DFT results

compound  space group  system  functional  remark  formation energy E_f [eV]
trigonal Ti3CN2  P-3m1  neutral titanium monovacancy (VTi) (next to 6 N), 24-atom simulation cell, with respect to the elemental phases  DFT-PBEsol  doubtful: it includes the strain energy of another functional's geometry  4.8
trigonal Pt6Ge2Si  P31m  neutral platinum on the germanium site (PtGe), 27-atom simulation cell, with respect to the elemental phases  DFT (LDA)  -  1.9